First-principles data

We ran r2SCAN on GdRh5H4 [P1] and found that its net magnetization is 0.70 Bohr magnetons per atom.